r2SCAN+rVV10 predicts that a C atom (in C8H17Cu2N2; bonded to H, N and 2 C; one of 2 alike) of the adsorbed product of the step O-H* + [Cu(iPr-amd)]2 → O-Cu2(iPr-amd)* + HiPr-amd (iPr-amd = N,N'-diisopropylacetamidinato) on (0001)-oriented α-Al<sub>2</sub>O<sub>3</sub> with its surface hydroxylated to 15.3 bridging OH per nm² (θ = 0.73 nm⁻²) (remark: the product may have lower forms) has a bond length C-H of 1.09 Å, a bond length C-N of 1.46 Å, a bond length C-C of 1.53 Å and a height above the adsorbate-free surface's top heavy atom of 4.2 Å.
DD-r2SCAN predicts that Ca on Ga's site next to Li on Ga's site in β-Ga2O3 (space group C2/m) (in its lowest form at each charge) (remark: not checked against measurements) has a transition level above valence band (0/-1) of 2.26 eV, a pressure coefficient of the transition level's height above the valence band (0/-1) of -16 meV/GPa and a pressure coefficient of the transition level's depth below the conduction band (0/-1) of 60 meV/GPa.
r2SCAN meta-GGA predicts that an O atom (bonded to 3 In and 1 Zn; 3.77 Å from the defect) at an O vacancy with one H 4.4 Å away (charge +1; as H on metal; the missing O was bonded to 2 Ga and 1 Zn; the metals nearest to the vacant site are Ga at 1.8 Å, Ga at 2.0 Å, Zn at 2.7 Å, Zn at 2.9 Å and Zn at 3.2 Å) in a-InGaZnO<sub>4</sub> (cooling rate 3 K/ps) (remark: not checked against measurements; a learned potential made the glass; without the cell's charged background, about 0.2 eV higher per unit of positive charge; with the core hole its sign may differ) has an initial-state O 1s binding-energy shift (relative to its element's mean in the defect-free film) of 0.49 eV and an initial-state O 1s binding-energy shift (relative to the same atom without the defect) of 0.04 eV.
HSE06 on r2SCAN+rVV10 geometries gives layered hexagonal (held flat) Al0.75Sc0.25N with Zn on 2.08% of the cation sites and Zr on 2.08% of the cation sites (stress-free, one quasi-random Al34Sc12ZrZnN48 cell) (remark: this method missed its lab check) a calculated band gap (counting any defect levels) of 3.06 eV.
r2SCAN+rVV10 predicts that a free-standing (-111) film of 6 cation layers cut from monoclinic (P21/c) HfO2 (bare, doped with 2 Al for Hf and 1 O vacancy per 44 Å² cell, dopants in the second cation layer) (remark: not checked against measurements; includes a move of the O vacancy to the surface) has a mean change on doping in the bond vectors of cation layer 1 (counted from the face near the dopants) of 0.92 Å, a mean change on doping in the bond vectors of cation layer 2 (counted from the face near the dopants) of 0.59 Å, a mean change on doping in the bond vectors of cation layer 3 (counted from the face near the dopants) of 0.22 Å, a mean change on doping in the bond vectors of cation layer 4 (counted from the face near the dopants) of 0.11 Å, a mean change on doping in the bond vectors of cation layer 5 (counted from the face near the dopants) of 0.06 Å and a mean change on doping in the bond vectors of cation layer 6 (counted from the face near the dopants) of 0.04 Å.
one-shot HSE06 on r2SCAN+rVV10 orbitals and geometries predicts that the 6-cation-layer brookite TiO<sub>2</sub>(001) slab in vacuum (Miller indices based on a 9.2 × 5.4 × 5.1 Å unit cell, replacement of 3 O with 2 N, 1 such per 50 Å² cell on each surface) (remark: not checked against measurements) has a surface energy (mean of both faces, relative to the crystal and free NH3 and H2O at 0 K) of 2.28 J/m2, an energy change from the bare film (per 3 O replaced by 2 N, taking up NH3 and giving off H2O, negative if favorable) of 4.165 eV and a change in ionisation energy from the bare film (from the bulk band edge, mean of both faces) of -0.07 eV.
LAK on r2SCAN geometries gives a Zn atom (bonded to 4 O; 2.55 Å from the defect) at interstitial H (charge -1; as H on metal; nearest metals Zn at 1.8 Å, Ga at 1.8 Å, Zn at 2.2 Å, Zn at 2.5 Å and Zn at 2.7 Å) in amorphous In-Ga-Zn oxide (In:Ga:Zn = 1:1:4) (remark: such values missed their lab check; a learned potential made the glass; usually not the lowest form at this charge; the sign means little, as η is near 1) a quadrupole coupling C_Q of ⁶⁷Zn of -24.4 MHz.
G0W0@ωB97X-D3(BJ)//ωB97X-D3(BJ) predicts that gaseous BBr2(SH) (name: dibromo(sulfanyl)borane) has a binding energy of occupied level 7 (counted from the highest, with levels of like energy grouped) of 15.2 eV and a binding energy of occupied level 8 (counted from the highest, with levels of like energy grouped) of 17.0 eV.
rev-vdW-DF2 gives an ordered monolayer of the sulfonic acid C12H26O3S (R-SO3H → RSO3* + ½ H2, R = dodecyl) on adsorbate-free Ag(111) surface (3.47 molecules/nm², 1 per cell) a number of gauche bonds in the tails of 0 per cell, a mean number of bonds to the surface of 3 per molecule and a mean bond length from the molecule's O to the surface's Ag of 2.37 Å.
HSE06+D3(BJ) predicts that a near-interfacial O_i defect in the a-Al<sub>2</sub>O<sub>3</sub>/single-layer MoS<sub>2</sub> heterostructure (a-Al<sub>2</sub>O<sub>3</sub>, 2.1 Å from interface 1, neighbours 1 Al + 1 O at q = +2, 2 Al + 1 H at q = -2) (remark: one site in one model; includes a wider rearrangement of the stack; not converged with the cell's size; an unsure charge correction; its depth differs with its charge; this method missed its lab check) has an effective correlation energy U (charge +1) of -1.33 eV.
HSE06 on r2SCAN geometries gives a Ga atom (bonded to 4 O at 1.83 to 1.88 Å) in amorphous In-Ga-Zn-O (In:Ga:Zn = 1:4:1) (defect-free, melt-quenched sample 3) (remark: such values missed their lab check; a learned potential made the glass) a quadrupole coupling C_Q of ⁷¹Ga of 27.5 MHz.
r2SCAN + T-matrix and Boltzmann transport gives W on Si's site in diamond cubic Si (space group Fd-3m) (charge -1, 1 unpaired electron, no free-carrier scattering) (remark: this method missed its lab check on dopants that give free carriers; leaves out scattering by the defect's spin or reorientation; rough, as it's largely extrapolated to long waves; sensitive to a small gap between the defect's levels) a lattice thermal conductivity at 300 K (1e21 defects/cm³) of 15.7 W/(m K).
PBEsol on HSE06 geometries predicts that the (Cu<sub>i</sub> + Ge<sub>Si</sub>) complex in alpha-quartz silicon(IV) oxide (space group P3<sub>2</sub>21) (charge +2, spin 1/2, about C1 symmetry, nucleus: Cu with 4 O at 1.88 to 2.24 Å, part of the defect and with the most spin) (remark: not checked against measurements) has a quadrupole coupling eQVzz/h of ⁶³Cu of -51.3 MHz.
HSE06 hybrid DFT gives an O vacancy with 2 Al substituting for 2 neighboring Hf near the a-HfO<sub>2</sub>/a-SiO<sub>2</sub> interface (at a depth of 1.2 Å in amorphous HfO<sub>2</sub> from interface 1) (remark: one site in one model; a metastable level; a nearby site is lower; a lower state of another sort isn't counted; involves a charge at which the stack's own anions bond to each other; this method missed its lab check) a transition level above valence band of amorphous HfO2 (+2/+1) of 1.45 eV.
rev-vdW-DF2 gives CH<sub>3</sub> adsorbed on the Rh(100) surface a shortest bond from adsorbate C to surface Rh of 2.10 Å, a shortest bond from adsorbate H to surface Rh of 1.91 Å and a longest C-H bond length within the adsorbate of 1.16 Å.
r2SCAN meta-GGA gives cleavage through a sheet of Pb on Ir sites in the (111) plane of Ir (space group Fm-3m) (3.91 Pb per nm² or 1 per 4 primitive cells of the plane, neutral cell, cut between atomic planes 2.22 Å apart) a rigid separation energy (at a rigid opening of 0.25 Å) of 0.434 J/m², a rigid separation energy (at a rigid opening of 0.45 Å) of 1.060 J/m², a rigid separation energy (at a rigid opening of 0.65 Å) of 1.685 J/m², a rigid separation energy (at a rigid opening of 0.9 Å) of 2.343 J/m², a rigid separation energy (at a rigid opening of 1.4 Å) of 3.196 J/m² and a rigid separation energy (at a rigid opening of 2.2 Å) of 3.752 J/m².
DD-RSH-CAM gives the Be<sub>Mg</sub> defect in normal spinel magnesium aluminium oxide a lowest stable charge of 0.00 e.
r2SCAN on HSE06 geometries gives the (O<sub>i</sub> + Nb<sub>Zr</sub>) complex in monoclinic zirconium(IV) oxide (charge 0, spin 1/2, about C1 symmetry, nucleus: Zr with 7 O at 2.06 to 2.30 Å, 3.13 Å from the atom with the most spin) (remark: this charge is never the stable one) a net spin on the atom (in its Voronoi cell) of -0.008 electrons.
r2SCAN meta-GGA predicts that Cu on Al's site in rhombohedral LaAlO3 (space group R-3c) (net spin 2 μB at charge 0 and 1 μB at charge -1) (remark: this method missed its lab check) has a transition level above valence band (0/-1) of 1.75 eV and a transition level below conduction band (0/-1) of 2.64 eV.
r2SCAN meta-GGA gives substitutional indium (In_Hf) near the interface in an amorphous HfO<sub>2</sub>-on-In<sub>3</sub>GaZn<sub>2</sub>O<sub>8</sub> stack, both layers amorphous (a-HfO<sub>2</sub>, 1.2 Å from interface 1, 6-fold O-coordinated site, E<sub>F</sub> = VBM of a-In<sub>3</sub>GaZn<sub>2</sub>O<sub>8</sub>, μ referenced to tetragonal In and hcp Hf) (remark: one site in one model; not checked against measurements) a formation energy (charge -1) of 6.93 eV.
r2SCAN meta-GGA predicts that the (Si<sub>Ga</sub> + Al<sub>Ga</sub>) complex in wurtzite gallium mononitride (space group P6<sub>3</sub>mc) (charge +1, atom: Al with 4 N at 1.88 to 1.95 Å, part of the defect) has a Bader charge of Al (ground state) of 2.41 e.
PBEsol on r2SCAN geometries predicts that diffusion of interstitial silver in columbium carbide (space group Fm-3m) (remark: not checked against measurements; the ideal crystal is unstable in this method) has a migration barrier (in all three dimensions) of 3.63 eV, a solution energy at the highest saddle (against bulk Ag) of 12.19 eV, an energy of the true interstitial above the lowest form, where it takes a host atom's site of 1.71 eV and a migration barrier as a true interstitial, never resting on a host atom's site of 1.93 eV.
ωB97M-V/SMD//B3LYP-D4 predicts that the first TS of the aqueous Si(OH)<sub>2</sub>F-OSi(OH)<sub>3</sub> + HF reaction (Si-O bond breaking, cluster model of SiO<sub>2</sub>) (2 further explicit waters, etchant at 1 mol/L, associative path; at this point: Si-F forms and H transfer) has a Si-O Wiberg bond order (bond to the leaving group) of 0.69, an intrinsic atomic orbital charge on the central Si of 1.97 e, an intrinsic atomic orbital charge on the leaving O of -1.02 e and a Si-F Wiberg bond order (forming bond) of 0.22.
r2SCAN meta-GGA gives the (Sr<sub>La</sub> + Si<sub>La</sub>) complex in hexagonal lanthanum sesquioxide (space group P-3m1) (defect charge of -2) (remark: such values missed their lab check) an initial-state O 1s binding-energy shift from the perfect crystal (one atom 1.2 Å from the defect's centre) of 0.21 eV, an initial-state O 1s binding-energy shift from the perfect crystal (one atom 2.5 Å from the defect's centre) of -0.63 eV, an initial-state O 1s binding-energy shift from the perfect crystal (one atom 3.0 Å from the defect's centre, the lower in value of 2 sorts there) of -0.19 eV, an initial-state O 1s binding-energy shift from the perfect crystal (one atom 3.0 Å from the defect's centre, the higher in value of 2 sorts there) of 0.52 eV, an initial-state O 1s binding-energy shift from the perfect crystal (one atom 3.3 Å from the defect's centre) of -0.28 eV and an initial-state O 1s binding-energy shift from the perfect crystal (one atom 3.5 Å from the defect's centre) of 0.28 eV.
rev-vdW-DF2 gives the reaction 4 Al(CH3CH(CH2)CH3)3(g) + 9/2 [Cu(Me-amd)]2(g) → Cu9Al4(s) + 9 HMe-amd(g) + 12 CH3C(CH2)CH3(g) + 3/2 H2(g) (HMe-amd: N,N'-dimethylacetamidine, Me-amd: N,N'-dimethylacetamidinate) (remark: this method missed its lab check, putting depositions too far uphill) an electronic reaction energy of -0.70 eV, a reaction free energy with each gas at 1 bar (200 °C) of -12.86 eV, a reaction free energy with each gas at 1 bar (300 °C) of -15.20 eV and a reaction free energy with each gas at 1 bar (400 °C) of -17.53 eV.
r2SCAN meta-GGA gives diffusion of the pair of substitutional Al and a vacancy on Si sites along the (113) twin boundary in C54 TiSi2 (axes ordered a < b < c) (remark: not checked against measurements) a segregation energy from the same defect in bulk TiSi2 (negative if bound) of -2.38 eV.
PBE0-D3(BJ) on r2SCAN+rVV10 geometries gives the reaction B-N + H2S → B-SH + H-N of one molecule with one B-N bond in threefold-coordinated (sp²) amorphous BN (single 1.41 Å bond picked for low TS energy, attacked B 3-fold coordinated by N, leaving N 3-fold coordinated by B with its other bonds at 112° and 123° to this one) (remark: the glass is a bond-switching model; the highest of 2 saddles; the attacked bond doesn't fully break) a calculated gap of the cell at Γ (at the transition state) of 4.05 eV.
HSE06 ΔSCF predicts that an O atom (bonded to 1 H at 0.98 Å, 2 Hf at 2.19 to 2.48 Å and 1 Zr at 2.32 Å; bonded to the added H; 2.1 Å into the amorphous Hf0.5Zr0.5O2 from the SiO2/Hf0.5Zr0.5O2 interface nearest the channel's lower face) at interstitial H (charge +1; 1.4 Å into the amorphous Hf0.5Zr0.5O2 from the SiO2/Hf0.5Zr0.5O2 interface nearest the channel's lower face) in a stack of Si(001)/SiO<sub>2</sub>/Hf<sub>0.5</sub>Zr<sub>0.5</sub>O<sub>2</sub> stack (remark: atoms' shifts narrowly missed their lab check; one small model of the interface; a final state kept from drawing electrons into an empty level) has a core-level O 1s binding-energy shift (relative to the same atom without the defect) of 1.90 eV.
r2SCAN-D4/SMD//B3LYP-D4 predicts that the aqueous cleavage of the Si-O bond of Si(OH)3-OSi(OSiH3)3 (a cluster model of SiO2) by HF2⁻ (3 further explicit waters, etchant at 1 mol/L, associative path) (remark: this method missed its lab check; the change with temperature is unreliable) has a log10 of the Eyring rate per bond in s⁻¹ (80 °C, 1 mol/L of etchant) of 5.1.
r2SCAN+rVV10 predicts that the reaction Mg-O + NH3 → Mg-NH2 + H-O of one molecule with one Mg-O bond in CaMgSi<sub>2</sub>O<sub>6</sub> (amorphous) (at one 2.19 Å bond picked as typical, with the attacked Mg bonded to 6 O, and the leaving O to 1 Si, 2 Mg and 1 Ca at angles of 93°, 113° and 138° to the bond, in the product) (remark: a learned potential made the glass; other bonds change too) has a distance from the attacked Mg to the leaving O of 3.12 Å, a distance from the attacked Mg to the molecule's N of 2.04 Å, a distance from the molecule's N to the transferred H of 1.82 Å and a distance from the leaving O to the transferred H of 1.00 Å.
HSE06 hybrid DFT predicts that an O vacancy with added 2 F near the interface of SiO2 on the polar faces of 4H-SiC (depth 2.6 Å from interface 1 into amorphous SiO<sub>2</sub>, 4H-SiC Si face (0001)) (remark: one site in one model; shallow levels aren't counted) has a stable charge across the gap of 4H-SiC of 0.00 e.
r2SCAN + T-matrix and Boltzmann transport predicts that the Re<sub>C</sub> defect in 4H-carborundum (4H polytype, C k site, charge state +3, Re relaxed off-site, free-carrier scattering neglected, defect concentration 1×10²⁰ cm⁻³) (remark: this method missed its lab check on dopants that give free carriers; the defect's scattering is probably a little low) has a lattice thermal conductivity at 300 K (perpendicular to c) of 100 W/(m K) and a lattice thermal conductivity at 300 K (along c) of 93.2 W/(m K).